Computed values

When Co₄NbV₃ (I4/mmm, tetragonal) is calculated with RPA@r²SCAN, the formation energy referenced to the P4/mmm phases of CoV and CoNb is 20.49 meV per atom.